{"formula": "Mn27Co2", "sg": "Cm", "case": "two solute atoms far from each other", "xc": "r2SCAN", "remark": "doubtful", "density of states within about 0.4 eV of the Fermi energy [states/eV per atom]": 0.748, "near-EF spin polarization [%]": -3.69, "total magnetic moment per cell [μB]": 26.92, "maximum atom-resolved spin moment [μB]": 3.856, "energy change ΔE on forming the pair from isolated defects [eV]": -1.037}
{"formula": "La2AsSe", "sg": "I41/amd", "case": "neutral La vacancy, 32-atom cell, from the pure elements", "xc": "HSE06", "remark": "doubtful: it includes the strain energy of another functional's geometry", "energy of formation [eV]": 3.5}
{"formula": "Fe3AlN4", "sg": "R3m", "case": "neutral vacant aluminum site, 32-atom supercell", "xc": "PBEsol", "density of states within about 0.4 eV of the Fermi energy [states/eV per atom]": 0.671, "near-EF spin polarization [%]": -0.66}
{"formula": "HgSbAs", "sg": "P3m1", "case": "silicon dopant on an antimony site, 1 out of 9", "xc": "HSE06", "substitution energy [eV]": 0.4}